Computed values

half-Heusler ZrCoBi, neutral vacancy on the Zr sublattice (V_Zr), 24-atom cell, from the pure elements by DFT-PBEsol → formation energy E_f 3.99 eV
triclinic Li₂CuMoWO₈ (space group P1, No. 1), neutral Cu on the Li site (Cu_Li) (site 2 of 2), 26-atom cell, from the pure elements by r2SCAN+rVV10 (remark: doubtful: it includes the strain energy of another functional's geometry) → formation energy E_f 3.22 eV
rhombohedral LaYAl₂O₆ (space group R32, No. 155), neutral vacancy on the O sublattice (V_O) (6-fold site), 40-atom cell, from the pure elements by DFT-PBEsol → formation energy E_f 6.34 eV
Ge3Si (space group P3m1), neutral Si-on-Ge antisite (site 3 of 6), 32-atom cell, Si-rich by DFT-PBE (remark: doubtful: it includes the strain energy of another functional's geometry) → formation energy E_f -0.02 eV
tetragonal ordered Cd₀.₅Zn₀.₅S (space group P4̄m2, No. 115), neutral Cd on the Zn site (Cd_Zn), 32-atom cell, from the pure elements by WC (remark: doubtful: it includes the strain energy of another functional's geometry) → formation energy E_f 0.28 eV
TaNb3O8 (space group Cmmm), neutral Nb vacancy (site 2 of 2), 24-atom cell, from the pure elements by MACE-MPA-0 (machine-learned potential) → formation energy E_f 1.01 eV
monoclinic ordered Sn₀.₅Ge₂.₅N₄ (space group Pm, No. 6), neutral Cu at an interstitial site (Cuᵢ), 28-atom cell, from the pure elements by r2SCAN+D3(BJ) (remark: doubtful: it includes the strain energy of another functional's geometry) → formation energy E_f 2.50 eV
triclinic GeCSi₁₀ (space group P1, No. 1), neutral vacancy on the Si sublattice (V_Si) (site 9 of 10), 36-atom cell, from the pure elements by AM05 (remark: doubtful: it includes the strain energy of another functional's geometry) → formation energy E_f 3.07 eV
tetragonal Si₈C₅Ge₃ (space group P4̄, No. 81), neutral vacancy on the Si sublattice (V_Si) (4-fold site), 32-atom cell, from the pure elements by DFT-PBE (remark: doubtful: it includes the strain energy of another functional's geometry) → formation energy E_f 2.03 eV
HfZrTi2N4 (space group Pmmm), neutral Hf-on-Zr antisite, 32-atom cell, from the pure elements by PET-MAD-S 1.6 (machine-learned potential) → formation energy E_f -0.07 eV
Ta2NbC3 (space group I4/mmm), neutral C interstitial, 30-atom cell, from the pure elements by DFT-PBE → formation energy E_f 5.18 eV
tetragonal AgCuIn₂Se₄ (space group I4̄, No. 82), neutral vacancy on the Ag sublattice (V_Ag), 32-atom cell, from the pure elements by PW91 (remark: doubtful: it includes the strain energy of another functional's geometry) → formation energy E_f 0.42 eV
α′-Ag₃In (space group Pm3̄m, No. 221), neutral In interstitial (Inᵢ), 32-atom cell, In-rich by SevenNet-l3i5 (machine-learned potential) → formation energy E_f 1.61 eV
trigonal CdZnSSe (space group P3m1, No. 156), neutral Cd on the S site (Cd_S), 36-atom cell, from the pure elements by PBE+D3(BJ) (remark: doubtful: it includes the strain energy of another functional's geometry) → formation energy E_f 4.14 eV
AlB2-type titanium diboride (space group P6/mmm, No. 191), neutral H at an interstitial site (Hᵢ), 24-atom cell, Ti-rich by RPBE (remark: doubtful: it includes the strain energy of another functional's geometry) → formation energy E_f 1.68 eV
hexagonal tungsten silicide (space group P6₂22, No. 180), neutral F at an interstitial site (Fᵢ), 27-atom cell, W-rich by DFT-r2SCAN → formation energy E_f 2.80 eV